DFT results

at 1064 nm, PBE carried to HSE06's gap by Miller's rule predicts that TiCaLi2O4 [I-42m, No. 121] (wavelength: 1064) has a largest phase-matched effective d at 1064 nm of 0.00 pm/V, a phase-matched d²/n³ at 1064 nm of 0.00 pm²/V², a powder's d at 1064 nm of 3.00 pm/V and a largest d for like polarisations at 1064 nm of 4.09 pm/V.
at 1064 nm, PBE carried to HSE06's gap by Miller's rule gives RbSrCO3F [P-6m2, No. 187] (wavelength: 1064) a largest phase-matched effective d at 1064 nm of 1.62 pm/V, a phase-matched d²/n³ at 1064 nm of 0.751 pm²/V², a powder's d at 1064 nm of 1.22 pm/V and a largest d for like polarisations at 1064 nm of 1.76 pm/V.
at 1064 nm, PBE carried to HSE06's gap by Miller's rule gives GaCaSiN3 [Cc, No. 9] (wavelength: 1064) a largest phase-matched effective d at 1064 nm of 0.00 pm/V, a phase-matched d²/n³ at 1064 nm of 0.00 pm²/V², a powder's d at 1064 nm of 2.57 pm/V and a largest d for like polarisations at 1064 nm of 4.21 pm/V.
at 1064 nm, r2SCAN carried to HSE06's gap by Miller's rule gives KCdAs3O6 [P3] (wavelength: 1064) a largest phase-matched effective d at 1064 nm of 10.68 pm/V, a phase-matched d²/n³ at 1064 nm of 15.27 pm²/V², a powder's d at 1064 nm of 10.17 pm/V and a largest d for like polarisations at 1064 nm of 14.81 pm/V.
at 1064 nm, PBE carried to HSE06's gap by Miller's rule gives Ca2ZnSi3N6 [P1] (wavelength: 1064) a largest phase-matched effective d at 1064 nm of 0.00 pm/V, a phase-matched d²/n³ at 1064 nm of 0.00 pm²/V², a powder's d at 1064 nm of 2.07 pm/V and a largest d for like polarisations at 1064 nm of 3.84 pm/V.
at 1064 nm, r2SCAN carried to HSE06's gap by Miller's rule gives CdLiPS4 [I-4, No. 82] (wavelength: 1064) a largest phase-matched effective d at 1064 nm of 0.00 pm/V, a phase-matched d²/n³ at 1064 nm of 0.00 pm²/V², a powder's d at 1064 nm of 8.72 pm/V and a largest d for like polarisations at 1064 nm of 11.92 pm/V.
at 1064 nm, r2SCAN carried to HSE06's gap by Miller's rule predicts that ZnSrOSe [P63mc, No. 186] (wavelength: 1064) has a largest phase-matched effective d at 1064 nm of 0.55 pm/V, a phase-matched d²/n³ at 1064 nm of 0.03 pm²/V², a powder's d at 1064 nm of 2.49 pm/V and a largest d for like polarisations at 1064 nm of 5.02 pm/V.
at 1064 nm, r2SCAN carried to HSE06's gap by Miller's rule predicts that Pb(IO3)F [Pm] (wavelength: 1064) has a largest phase-matched effective d at 1064 nm of 1.54 pm/V, a phase-matched d²/n³ at 1064 nm of 0.34 pm²/V², a powder's d at 1064 nm of 1.92 pm/V and a largest d for like polarisations at 1064 nm of 3.93 pm/V.